DFT results

tungsten disilicide (WSi2) in #139, F trapped at a vacancy of W, F next to 1 Si by r2SCAN (remark: not checked against measurements) → binding energy Eb between the vacancy and the F interstitial (zero-point vibrations omitted, positive if binding is favourable) 4.58 eV, E_bind(F_i–vacancy) incl. ZPE (attraction positive) 4.59 eV
Pd in Fm-3m, F trapped at a vacancy, F next to 12 Pd by PBEsol on rescaled r²SCAN geometries (remark: not checked against measurements; run without spin, though r2SCAN would give the crystal moments) → binding energy Eb between the vacancy and the F interstitial (zero-point vibrations omitted, positive if binding is favourable) 2.75 eV, Eb(F–vacancy) for interstitial F (positive = bound, incl. r²SCAN ZPE) 2.79 eV
Ti2AlC in #194, F trapped at a vacancy of Al, F next to 3 Ti by r2SCAN (remark: not checked against measurements) → binding energy Eb between the vacancy and the F interstitial (zero-point vibrations omitted, positive if binding is favourable) 1.79 eV, E_bind(F_i–vacancy) incl. ZPE (attraction positive) 1.77 eV